We ran HSE06 ΔSCF on r2SCAN+rVV10 geometries on a Hf atom (bonded to 3 N and 5 C, and to O and F of the surface) of intact adsorbed HfCp(NMe2)3 on fluorinated (001) surface of monoclinic HfO₂ with a bridging F coverage of 7.6 nm⁻² (adsorbed at a surface density of 0.95 × 10¹⁴ per cm²) (remark: its lab check passed, but had no case like this; one of several forms of this termination; the surface is metastable, as it has a lower form; less sure for a transition metal in a compound) and found that its core-level Hf 4f7/2 binding-energy shift (relative to the substrate's own line) is -0.53 eV.